DFT results

HSE06 hybrid DFT run on BN [F-43m], Be on B's site next to Be on B's site, charge -1, spin 1/2, about C2v symmetry, nucleus: N with 3 B at 1.53 to 1.55 Å and 1 Be at 1.68 Å, 2.6 Å from the atom with the most spin, mean of 2 alike finished: principal ¹⁴N hyperfine value (smallest in size) = 3.08 MHz, principal ¹⁴N hyperfine value (middle in size) = 3.12 MHz, principal ¹⁴N hyperfine value (largest in size) = 22.9 MHz, core-polarization part of the isotropic ¹⁴N hyperfine coupling = -6.39 MHz
HSE06 hybrid DFT run on cubic O3Y2, yttrium vacancy adjacent to a nitrogen dopant on an oxygen site, charge -3, spin 1/2, on the Y site with 6 O at a mean 2.28 Å, about C1 symmetry, nucleus: N with 3 Y at 2.22 to 2.31 Å, part of the defect and with the most spin finished: principal ¹⁴N hyperfine value (smallest in size) = -18.8 MHz, principal ¹⁴N hyperfine value (middle in size) = -19.5 MHz, principal ¹⁴N hyperfine value (largest in size) = 88.7 MHz, core-polarization part of the isotropic ¹⁴N hyperfine coupling = -36.7 MHz
HSE06 hybrid DFT run on GaN, osmium dopant on a gallium site, charge 0, spin 1/2, about Cs symmetry, nucleus: N with 3 Ga at 1.92 to 1.96 Å and 1 Os at 2.05 Å, 2.05 Å from the atom with the most spin, mean of 2 alike finished: principal ¹⁴N hyperfine value (smallest in size) = 5.79 MHz, principal ¹⁴N hyperfine value (middle in size) = 8.30 MHz, principal ¹⁴N hyperfine value (largest in size) = 16.3 MHz, core-polarization part of the isotropic ¹⁴N hyperfine coupling = -1.86 MHz
HSE06 hybrid DFT run on N2OSi2 [Cmc21], bismuth dopant on a silicon site, charge 0, spin 1/2, about C1 symmetry, nucleus: N with 2 Si at 1.70 to 1.71 Å and 1 Bi at 2.10 Å, 3.35 Å from the atom with the most spin finished: principal ¹⁴N hyperfine value (smallest in size) = 14.7 MHz, principal ¹⁴N hyperfine value (middle in size) = 14.8 MHz, principal ¹⁴N hyperfine value (largest in size) = 29.4 MHz, core-polarization part of the isotropic ¹⁴N hyperfine coupling = -4.40 MHz
HSE06 hybrid DFT run on wurtzite AlN [P63mc], Ca on Al's site next to Zn on Al's site, charge 0, spin 1, about C1 symmetry, nucleus: N with 3 Al at 1.90 to 1.94 Å and 1 Ca at 2.23 Å, with the most spin finished: principal ¹⁴N hyperfine value (smallest in size) = -6.39 MHz, principal ¹⁴N hyperfine value (middle in size) = -6.42 MHz, principal ¹⁴N hyperfine value (largest in size) = 47.0 MHz, core-polarization part of the isotropic ¹⁴N hyperfine coupling = -17.7 MHz
HSE06 hybrid DFT run on β-N4Si3, palladium dopant on a silicon site, charge -1, spin 3/2, about Cs symmetry, nucleus: N with 2 Si at 1.66 to 1.67 Å and 1 Pd at 2.01 Å, 2.01 Å from the atom with the most spin, mean of 2 alike (remark: the ground state is unsure) finished: principal ¹⁴N hyperfine value (smallest in size) = 6.54 MHz, principal ¹⁴N hyperfine value (middle in size) = 8.04 MHz, principal ¹⁴N hyperfine value (largest in size) = 16.8 MHz, core-polarization part of the isotropic ¹⁴N hyperfine coupling = -3.98 MHz
HSE06 hybrid DFT run on monoclinic O2Zr [P21/c], nitrogen dopant on an oxygen site adjacent to a gallium dopant on a zirconium site, charge +1, spin 1/2, on the O site with 3 Zr at a mean 2.09 Å, about C1 symmetry, nucleus: N with 1 O at 1.38 Å, 1 Ga at 1.93 Å and 2 Zr at 2.23 to 2.95 Å, part of the defect and with the most spin (remark: this charge is never the stable one) finished: principal ¹⁴N hyperfine value (smallest in size) = -5.09 MHz, principal ¹⁴N hyperfine value (middle in size) = -8.05 MHz, principal ¹⁴N hyperfine value (largest in size) = 117 MHz, core-polarization part of the isotropic ¹⁴N hyperfine coupling = -41.4 MHz